Q: What does PBE0 give for LuBeF5 [Pnma, no. 62]?
A: The atomic volume is 12.7 Å³/atom.

Task: estimate the r2SCAN+rVV10 result for PtSn3Se4S4 [R-3m, no. 166].
Answer: calculated E_gap 0.41 eV

Task: estimate the r2SCAN+U result for WMoO6 [P-1].
Answer: compression modulus 40 GPa

Q: What does r²SCAN give for CaTaB4 [P6/mmm, no. 191]?
A: The atomic volume is 10.4 Å³/atom.

Task: estimate the r²SCAN result for NaAl4W3Re4O27 [Pc, no. 7].
Answer: shear modulus 87 GPa and Young's modulus (Y) 215 GPa

Task: estimate the HSE result for MoF3 [Pm-3m].
Answer: birefringence at 193 nm from the HSE06 band structure 0.000 and n(193 nm, HSE06) 1.48

Task: estimate the GGA-PBEsol result for Hf2HgC [P6_3/mmc, no. 194].
Answer: compression modulus 147 GPa

Task: estimate the r²SCAN result for the (112) surface of BeGeAs2 [I-42d] (remark: may be polar).
Answer: E_surf 1.06 J m⁻²